Computed values

Compound; System; Functional; Remark; Result
clean W(110); "tetrakis(dimethylamido)hafnium adsorbed on a full inhibitor layer of hexamethyldisilazane (bound by SiMe3(NHSiMe3) → Si2C6H18N* + ½ H2; 2.0 per nm²), surface cell area 1.48 nm²"; transition-state theory on optB88-vdW//r2SCAN+rVV10; "not checked against measurements; with estimated vibrations"; "log10 k_des (k_des in s⁻¹) for desorption of the intact molecule at 150 °C 11.0; log10 k_des (k_des in s⁻¹) for desorption of the intact molecule at 250 °C 12.6"
a-Al2O3 (7.2 OH/nm²); "MoOCl4 adsorbed on a full inhibitor layer of butylphosphonic acid (bound by BuPO3H2 + OH* → PC4H10O3* + H2O; 5.4 per nm²), surface cell area 1.11 nm²"; transition-state theory on HSE06-D3(BJ)//r2SCAN+rVV10; "not checked against measurements; one patch of a glass that a learned potential made; the reference layer relaxed to a lower form; the slab has a lower form; with estimated vibrations"; log10 k_des (k_des in s⁻¹) for desorption of the intact molecule at 250 °C 12.3
amorphous HfO2 with 6.7 OH per nm²; "H2 adsorbed on a full inhibitor layer of acetylacetone (enol) (bound by Hacac + OH* → C5H7O2* + H2O; 3.3 per nm²), 1.19 nm² cell"; transition-state theory on optB88-vdW//r2SCAN+rVV10; "r2SCAN+rVV10 missed its lab check on layers' densities and losses; one patch of a glass that a learned potential made"; log10 k_des (k_des in s⁻¹) for desorption of the intact molecule at 150 °C 12.9
methylated amorphous SiO2 with 2.8 Si-CH3/nm² and 1.4 OH/nm² (model of SiOCH); "H2 adsorbed on a full inhibitor layer of butylphosphonic acid (bound by BuPO3H2 + OH* → PC4H10O3* + H2O; 0.7 per nm²), surface cell area 1.45 nm²"; transition-state theory on optB88-vdW//r2SCAN+rVV10; "r2SCAN+rVV10 missed its lab check on layers' densities and losses; one patch of a glass that a learned potential made; the slab may have a lower form"; "log10 k_des (k_des in s⁻¹) for desorption of the intact molecule at 150 °C 12.7; log10 k_des (k_des in s⁻¹) for desorption of the intact molecule at 250 °C 12.8; log10 k_des (k_des in s⁻¹) for desorption of the intact molecule at 350 °C 12.9; log10 k_des (k_des in s⁻¹) for desorption of the intact molecule at 450 °C 12.9"
bare Cu(111); "tricarbonyl(2,3-dimethylbutadiene)ruthenium adsorbed on a full inhibitor layer of aniline (bound by aniline → C6H6N* + ½ H2; 5.4 per nm²), 1.48 nm² cell"; transition-state theory on optB88-vdW//r2SCAN+rVV10; "not checked against measurements; with estimated vibrations"; log10 k_des (k_des in s⁻¹) for desorption of the intact molecule at 150 °C 12.3
clean Ru(0001); "methoxo(methyl)bis(methylcyclopentadienyl)hafnium adsorbed on a full inhibitor layer of (dimethylamino)trimethylsilane (bound by SiMe3(NMe2) → SiC5H14N* + ½ H2; 1.9 per nm²), surface cell area 1.57 nm²"; transition-state theory on optB88-vdW//r2SCAN+rVV10; "not checked against measurements; with estimated vibrations"; "log10 k_des (k_des in s⁻¹) for desorption of the intact molecule at 150 °C 10.0; log10 k_des (k_des in s⁻¹) for desorption of the intact molecule at 250 °C 11.7; log10 k_des (k_des in s⁻¹) for desorption of the intact molecule at 350 °C 12.8"
OH/NH-covered β-Si3N4(0001), with 6.0 OH nm⁻² and 6.0 NH nm⁻²; Mo(CO)6 adsorbed, surface cell area 1.50 nm²; transition-state theory on rev-vdW-DF2//r2SCAN+rVV10; "not checked against measurements; the slab has a lower form"; log10 k_des (k_des in s⁻¹) for desorption of the intact molecule at 150 °C 12.6
clean Mo(110); "tetrakis(dimethylamido)hafnium adsorbed on a full inhibitor layer of trimethoxy(propyl)silane (bound by Si(nPr)(OMe)3 → SiC5H13O2* + CH2O* + ½ H2; 2.0 per nm²), less one molecule per cell,, surface cell area 1.54 nm²"; transition-state theory on r2SCAN+rVV10; "not checked against measurements; with estimated vibrations"; log10 k_des (k_des in s⁻¹) for desorption of the intact molecule at 150 °C 10.7
clean TiN (100) facet; "tricarbonyl(2,3-dimethylbutadiene)ruthenium adsorbed on a full inhibitor layer of trimethoxy(propyl)silane (bound by Si(nPr)(OMe)3 → SiC5H13O2* + CH3O*; 1.7 per nm²), surface cell area 1.78 nm²"; transition-state theory on optB88-vdW//r2SCAN+rVV10; "not checked against measurements; its electronic state is in doubt; with estimated vibrations"; "log10 k_des (k_des in s⁻¹) for desorption of the intact molecule at 150 °C 11.1; log10 k_des (k_des in s⁻¹) for desorption of the intact molecule at 250 °C 12.5"
Si(100)-(2×1), with one NH2 and one H on each dimer, and every NH2 on the same side of the row; (dimethylamino)trimethylsilane adsorbed, 1.18 nm² cell; transition-state theory on HSE06-D3(BJ)//r2SCAN+rVV10; not checked against measurements; "log10 k_des (k_des in s⁻¹) for desorption of the intact molecule at 150 °C 11.3; log10 k_des (k_des in s⁻¹) for desorption of the intact molecule at 250 °C 12.4"
native oxide of molybdenum, modeled as amorphous MoO3 with 4.1 OH per nm²; RuO4 adsorbed, surface cell area 1.46 nm²; transition-state theory on rev-vdW-DF2//r2SCAN+rVV10; "not checked against measurements; one patch of a glass that a learned potential made"; log10 k_des (k_des in s⁻¹) for desorption of the intact molecule at 150 °C 12.7
a-Ta2O5 (4.7 OH/nm²); "MoCl5 adsorbed on a full inhibitor layer of (dimethylamino)trimethylsilane (bound by SiMe3(NMe2) + H* → SiC3H9* + C2H7N; 3.9 per nm²), less one molecule per cell,, surface cell area 1.27 nm²"; transition-state theory on HSE06-D3(BJ)//r2SCAN+rVV10; "not checked against measurements; one patch of a glass that a learned potential made; the slab has a lower form; with estimated vibrations"; "log10 k_des (k_des in s⁻¹) for desorption of the intact molecule at 250 °C 11.4; log10 k_des (k_des in s⁻¹) for desorption of the intact molecule at 400 °C 12.6"
Si0.5Ge0.5(100)-2×1 surface with one hydrogen atom bonded to each end of every dimer; Mo(CO)6 adsorbed, surface cell area 1.22 nm²; transition-state theory on HSE06-D3(BJ)//r2SCAN+rVV10; "not checked against measurements; one random arrangement of the alloy"; "log10 k_des (k_des in s⁻¹) for desorption of the intact molecule at 150 °C 11.1; log10 k_des (k_des in s⁻¹) for desorption of the intact molecule at 250 °C 12.2; log10 k_des (k_des in s⁻¹) for desorption of the intact molecule at 350 °C 12.9"